First-principles data

DFT-r2SCAN gives tetragonal La5Cu2Au3Al15 (No. 107) a plasma frequency of 3.92 eV, a rms Fermi velocity of 6.96 ×10⁵ m/s, a resistivity times mean free path of 23.8 ×10⁻¹⁶ Ω m², a lowest plasma frequency of 3.36 eV, a highest plasma frequency of 4.17 eV and a resistivity times mean free path along best axis of 21.1 ×10⁻¹⁶ Ω m². DFT-r2SCAN gives BiPtGaO6 (P-31c) a plasma frequency of 1.23 eV, a rms Fermi velocity of 2.03 ×10⁵ m/s, a resistivity times mean free path of 112 ×10⁻¹⁶ Ω m², a lowest plasma frequency of 1.19 eV, a highest plasma frequency of 1.25 eV and a resistivity times mean free path along best axis of 102 ×10⁻¹⁶ Ω m². r²SCAN+rVV10 predicts that triclinic AuIBr (No. 2) has a plasma frequency of 2.85 eV, a rms Fermi velocity of 4.48 ×10⁵ m/s, a resistivity times mean free path of 29.2 ×10⁻¹⁶ Ω m², a lowest plasma frequency of 0.32 eV, a highest plasma frequency of 4.07 eV and a resistivity times mean free path along best axis of 13.9 ×10⁻¹⁶ Ω m². DFT-r2SCAN gives Y2CuGa (P4/mmm) a plasma frequency of 4.20 eV, a rms Fermi velocity of 4.62 ×10⁵ m/s, a resistivity times mean free path of 13.6 ×10⁻¹⁶ Ω m², a lowest plasma frequency of 4.14 eV, a highest plasma frequency of 4.31 eV and a resistivity times mean free path along best axis of 13.1 ×10⁻¹⁶ Ω m². r²SCAN+U predicts that orthorhombic BiCr2GeO8 (No. 65) has a plasma frequency of 1.16 eV, a rms Fermi velocity of 1.53 ×10⁵ m/s, a resistivity times mean free path of 60.8 ×10⁻¹⁶ Ω m², a lowest plasma frequency of 0.64 eV, a highest plasma frequency of 1.51 eV and a resistivity times mean free path along best axis of 38.0 ×10⁻¹⁶ Ω m². DFT-r2SCAN predicts that tetragonal Co2Ni (No. 141) has a plasma frequency of 6.41 eV, a rms Fermi velocity of 4.82 ×10⁵ m/s, a resistivity times mean free path of 8.12 ×10⁻¹⁶ Ω m², a lowest plasma frequency of 6.25 eV, a highest plasma frequency of 6.49 eV and a resistivity times mean free path along best axis of 7.58 ×10⁻¹⁶ Ω m². DFT-r2SCAN gives tetragonal Sr2AgGa3Al4 (No. 115) a plasma frequency of 4.01 eV, a rms Fermi velocity of 7.09 ×10⁵ m/s, a resistivity times mean free path of 23.3 ×10⁻¹⁶ Ω m², a lowest plasma frequency of 1.89 eV, a highest plasma frequency of 4.73 eV and a resistivity times mean free path along best axis of 17.4 ×10⁻¹⁶ Ω m². DFT-r2SCAN gives CoNi2InB (P4/mmm) a plasma frequency of 3.34 eV, a rms Fermi velocity of 3.55 ×10⁵ m/s, a resistivity times mean free path of 16.6 ×10⁻¹⁶ Ω m², a lowest plasma frequency of 2.56 eV, a highest plasma frequency of 3.67 eV and a resistivity times mean free path along best axis of 13.9 ×10⁻¹⁶ Ω m². DFT-r2SCAN gives orthorhombic W3CrB2 (No. 42) a plasma frequency of 3.99 eV, a rms Fermi velocity of 3.29 ×10⁵ m/s, a resistivity times mean free path of 11.6 ×10⁻¹⁶ Ω m², a lowest plasma frequency of 3.62 eV, a highest plasma frequency of 4.49 eV and a resistivity times mean free path along best axis of 8.64 ×10⁻¹⁶ Ω m². r²SCAN+rVV10 predicts that rhombohedral Ag6ReBr12 (No. 148) has a plasma frequency of 0.80 eV, a rms Fermi velocity of 1.38 ×10⁵ m/s, a resistivity times mean free path of 114 ×10⁻¹⁶ Ω m², a lowest plasma frequency of 0.51 eV, a highest plasma frequency of 0.91 eV and a resistivity times mean free path along best axis of 91.0 ×10⁻¹⁶ Ω m². DFT-r2SCAN gives orthorhombic Sc4Pd7Si2 (No. 55) a plasma frequency of 2.97 eV, a rms Fermi velocity of 3.56 ×10⁵ m/s, a resistivity times mean free path of 20.9 ×10⁻¹⁶ Ω m², a lowest plasma frequency of 1.46 eV, a highest plasma frequency of 4.45 eV and a resistivity times mean free path along best axis of 9.48 ×10⁻¹⁶ Ω m². DFT-r2SCAN predicts that tetragonal Fe4PdAl5 (No. 123) has a plasma frequency of 3.34 eV, a rms Fermi velocity of 3.46 ×10⁵ m/s, a resistivity times mean free path of 16.4 ×10⁻¹⁶ Ω m², a lowest plasma frequency of 1.71 eV, a highest plasma frequency of 3.91 eV and a resistivity times mean free path along best axis of 11.9 ×10⁻¹⁶ Ω m².